rhombohedral Sc₄BSe₃ in R3̄m was studied in r²SCAN, where its modulus of rigidity (G) equals 47 GPa and its tensile modulus equals 117 GPa.
Within r²SCAN, Ca3AuN in Pm-3m is found to have a modulus of rigidity (G) of 32 GPa and a tensile modulus of 81 GPa.
B20 CrSi was studied in PBEsol, where its modulus of rigidity (G) equals 135 GPa and its tensile modulus equals 336 GPa. As measured, it has a Young's modulus of 269.78 GPa.
rhombohedral InEr₂Te in R3̄m was studied in r²SCAN, where its modulus of rigidity (G) equals 29 GPa and its tensile modulus equals 75 GPa.
triclinic IrZr₄₈Si₁₅ in P1 was studied in r²SCAN, where its modulus of rigidity (G) equals 56 GPa and its tensile modulus equals 146 GPa.
Within r²SCAN, orthorhombic Cd₃SeS₂ in Fdd2 is found to have a modulus of rigidity (G) of 16 GPa and a tensile modulus of 45 GPa.
orthorhombic PdMgEu in Pnma was studied in r²SCAN, where its modulus of rigidity (G) equals 23 GPa and its tensile modulus equals 59 GPa.
tetragonal Ir₁₆Hf₁₅La₈Ca in P4̄m2 was studied in r²SCAN, where its modulus of rigidity (G) equals 27 GPa and its tensile modulus equals 75 GPa.
spinel Co₂CuSe₄ was studied in r²SCAN, where its modulus of rigidity (G) equals 37 GPa and its tensile modulus equals 100 GPa.
ε-Co in P4₁32 was studied in r²SCAN, where its modulus of rigidity (G) equals 74 GPa and its tensile modulus equals 198 GPa. As measured, Co (P63/mmc) has a shear modulus of 79.3 GPa and a Young's modulus of 211 GPa (modulus in tension).
Within r²SCAN, monoclinic Pd₁₅VB₈ in Cm is found to have a modulus of rigidity (G) of 47 GPa and a tensile modulus of 128 GPa.
orthorhombic Cu₄USi₂ in Pnnm was studied in r²SCAN, where its modulus of rigidity (G) equals 46 GPa and its tensile modulus equals 124 GPa.
Within r²SCAN, rhombohedral TiHfC₂ in R3̄m is found to have a modulus of rigidity (G) of 189 GPa and a tensile modulus of 453 GPa.
W3Mo in Fm-3m was studied in r2SCAN+rVV10, where its modulus of rigidity (G) equals 153 GPa and its tensile modulus equals 395 GPa.
Within r²SCAN, parakeldyshite (ZrNa₂Si₂O₇) is found to have a modulus of rigidity (G) of 39 GPa and a tensile modulus of 95 GPa.
Within r²SCAN, orthorhombic Pt₇Mn₃ in Cmmm is found to have a modulus of rigidity (G) of 88 GPa and a tensile modulus of 232 GPa.
Within r²SCAN, triclinic NbGa₄Mg₃Ag₈F₂₈ in P1 is found to have a modulus of rigidity (G) of 25 GPa and a tensile modulus of 65 GPa.
tetragonal WNb₄Si₃ in I4/mcm was studied in r²SCAN, where its modulus of rigidity (G) equals 120 GPa and its tensile modulus equals 305 GPa.
hexagonal Fe₆TiGe₆ in P6/mmm was studied in r²SCAN, where its modulus of rigidity (G) equals 90 GPa and its tensile modulus equals 222 GPa.
Within r²SCAN, CuBe2GaTe4 in I-4 is found to have a modulus of rigidity (G) of 35 GPa and a tensile modulus of 87 GPa.
Within r2SCAN+rVV10, monoclinic Sc₆O₅ in C2/m is found to have a modulus of rigidity (G) of 87 GPa and a tensile modulus of 223 GPa.
monoclinic VTi₅C₅ in C2/m was studied in PBEsol, where its modulus of rigidity (G) equals 162 GPa and its tensile modulus equals 397 GPa.
trigonal RhNi₇O₁₆ in P3̄m1 was studied in r2SCAN+U+rVV10, where its modulus of rigidity (G) equals 51 GPa and its tensile modulus equals 127 GPa.
Nb2ReB2 in P4/mbm was studied in r²SCAN, where its modulus of rigidity (G) equals 205 GPa and its tensile modulus equals 501 GPa.